Compound, Space group, Functional, Phonon-limited resistivity along the most conductive direction at 300 K [μΩ cm], Ratio of the resistivity along the least conductive direction to that along the most conductive, Phonon-limited electrical resistivity at 77 K from the Ziman formula [μΩ cm], Temperature coefficient of resistivity (TCR) due to electron-phonon scattering at 300 K [% per K], Drude transport lifetime τtr at T = 300 K [fs], DFT-PBEsol intraband plasma frequency [eV]
AlZr4N2, "Cmcm, #63", DFT (PBEsol), 18.39, 4.56, 3.94, 0.409, 13.2, 3.22